Calculated properties

r2SCAN meta-GGA gives the (0001) surface of rhombohedral SrGa2Sb2O7 (space group R32) (outermost layer half a layer of Sr, subsurface 3 O) a surface formation energy of 0.74 J m-2.